First-principles data

- α-Sn, substitutional Ir dopant (IrSn), site fraction 1/32: r²SCAN a-axis lattice constant 6.529 Å, average distance from the dopant site to its 4 nearest neighbors 2.566 Å, volume change per atom -1.720 %
- monoclinic Sr2GeNAs (P21/m): HSE06 a-axis lattice constant 6.701 Å, b 3.968 Å, c-axis lattice parameter 9.350 Å, density 4.745 g/cm3, average nearest-neighbor distance ⟨d_NN⟩ 2.274 Å, lattice parameter β (conventional cell) 108.5 deg
- L12 Ni3Sn (Pm-3m), Zn incorporated on the Sn sublattice (ZnSn), site fraction 1/8: r²SCAN a-axis lattice constant 3.670 Å, average distance from the dopant site to its 12 nearest neighbors 2.547 Å, volume change per atom -1.488 %
- orthorhombic La2AuAl7 (C222), Sn incorporated on the Al sublattice (SnAl) (site 5 of 5), site fraction 1/21: PBEsol a-axis lattice constant 6.108 Å, b 6.128 Å, c-axis lattice parameter 11.10 Å, average distance from the dopant site to its 5 nearest neighbors 2.757 Å, volume change per atom 1.534 %
- monoclinic SnPt2S2Se4 (C2/m), N incorporated on the Se sublattice (NSe) (next to 3 Pt), site fraction 1/12: r2SCAN+rVV10 a-axis lattice constant 12.92 Å, b 3.677 Å, c-axis lattice parameter 8.358 Å, average distance from the dopant site to its 3 nearest neighbors 2.125 Å, volume change per atom -2.565 %
- rhombohedral ZrTi4N2 (R-3m), Fe incorporated on the Ti sublattice (FeTi) (site 2 of 2), site fraction 1/16: r²SCAN a-axis lattice constant 2.999 Å, c-axis lattice parameter 37.20 Å, average distance from the dopant site to its 3 nearest neighbors 2.095 Å, volume change per atom -0.755 %
- wurtzite BN, Cl incorporated on the N sublattice (ClN), 6.25% Cl doping: r²SCAN (remark: doubtful: the cells may differ in a second way, such as a distortion that only some of them made, so their differences needn't come from the stated change) a-axis lattice constant 2.611 Å, c-axis lattice parameter 4.282 Å, average distance from the dopant site to its 4 nearest neighbors 1.956 Å, volume change per atom 7.087 %
- rhombohedral CaY2Al9 (R-3m), Lu incorporated on the Y sublattice (LuY), site fraction 1/8: r²SCAN a-axis lattice constant 5.597 Å, c-axis lattice parameter 26.18 Å, average distance from the dopant site to its 16 nearest neighbors 3.282 Å, volume change per atom -0.377 %
- monoclinic Sn4BiAs2 (C2/m): PBEsol a-axis lattice constant 7.173 Å, b 4.172 Å, c-axis lattice parameter 12.62 Å, density 7.467 g/cm3, average nearest-neighbor distance ⟨d_NN⟩ 2.886 Å, average distance from As to its 6 nearest neighbors 2.877 Å
- tetragonal Zr5Cu2Ga (I4/mmm): r²SCAN a-axis lattice constant 4.291 Å, c-axis lattice parameter 16.35 Å, density 7.202 g/cm3, average nearest-neighbor distance ⟨d_NN⟩ 2.879 Å, average distance from Ga to its 12 nearest neighbors 3.063 Å
- Mg5IrPd4 (P4/mmm): r²SCAN a-axis lattice constant 3.173 Å, c-axis lattice parameter 15.36 Å
- tetragonal WMn2Ga (P4/mmm): PBEsol a-axis lattice constant 2.975 Å, c-axis lattice parameter 5.656 Å, density 12.06 g/cm3, average nearest-neighbor distance ⟨d_NN⟩ 2.534 Å, closest atom–atom distance 2.533 Å
- rhombohedral GaS (R-3m), Al incorporated on the Ga sublattice (AlGa), 12.5% Al doping: HSE06+D3 a-axis lattice constant 3.589 Å, c-axis lattice parameter 23.79 Å, average distance from the dopant site to its 4 nearest neighbors 2.339 Å, volume change per atom 0.117 %
- orthorhombic Y4AsSe3 (Cmmm), Te incorporated on the Se sublattice (TeSe) (site 1 of 2), site fraction 1/12: r²SCAN a-axis lattice constant 8.237 Å, b 11.62 Å, c-axis lattice parameter 4.097 Å, average distance from the dopant site to its 6 nearest neighbors 3.064 Å, volume change per atom 1.444 %
- Ca3Mg7In4 (P-1), Ba substituting for Ca (18-fold site), 1 in 6: r²SCAN a-axis lattice constant 4.766 Å, b 9.054 Å, c-axis lattice parameter 9.593 Å, average distance from the dopant site to its 18 nearest neighbors 3.869 Å, volume change per atom 2.859 %
- monoclinic ordered GaP0.75As0.25 (Pm), Si incorporated on the Ga sublattice (SiGa) (site 1 of 4), site fraction 1/16: r²SCAN a-axis lattice constant 6.692 Å, b 3.857 Å, c-axis lattice parameter 6.800 Å, average distance from the dopant site to its 4 nearest neighbors 2.329 Å, volume change per atom -0.779 %
- hexagonal AgIn (P6/mmm), Pb incorporated on the Ag sublattice (PbAg), site fraction 1/18: r²SCAN a-axis lattice constant 5.805 Å, c-axis lattice parameter 4.822 Å, average distance from the dopant site to its 10 nearest neighbors 3.054 Å, volume change per atom 2.483 %
- hexagonal Zr5CoPb3 (P63/mcm), Pt incorporated on the Co sublattice (PtCo), site fraction 1/4: PBEsol a-axis lattice constant 8.716 Å, c-axis lattice parameter 5.826 Å, average distance from the dopant site to its 6 nearest neighbors 2.701 Å, volume change per atom 0.744 %
- hexagonal CoNi (P-6m2): PBEsol a-axis lattice constant 2.450 Å, c-axis lattice parameter 3.990 Å, density 9.421 g/cm3, average nearest-neighbor distance ⟨d_NN⟩ 2.445 Å, average distance from Ni to its 12 nearest neighbors 2.447 Å
- tetragonal Zr5TaZn4 (P4/mmm): r²SCAN a-axis lattice constant 3.325 Å, c-axis lattice parameter 17.08 Å
- In8As7Sb (I-42m): r²SCAN a-axis lattice constant 6.173 Å, c-axis lattice parameter 24.59 Å
- D019 WIr3, Y incorporated on the W sublattice (YW), site fraction 1/6: r²SCAN a-axis lattice constant 5.538 Å, c-axis lattice parameter 4.436 Å, average distance from the dopant site to its 12 nearest neighbors 2.818 Å, volume change per atom 1.994 %
- hexagonal SrP (P-62m), Te incorporated on the P sublattice (TeP) (site 1 of 2), site fraction 1/18: r²SCAN a-axis lattice constant 8.113 Å, c-axis lattice parameter 6.116 Å, average nearest-neighbor distance at the doped site 2.795 Å, volume change per atom 1.972 %
- MoAl4 (Cm): r²SCAN a-axis lattice constant 5.236 Å, b 17.69 Å, c-axis lattice parameter 5.191 Å, density 4.285 g/cm3, average nearest-neighbor distance ⟨d_NN⟩ 2.606 Å, lattice parameter β (conventional cell) 99.67 deg; vs observed: density = 4.287 g/cm³ (X-ray)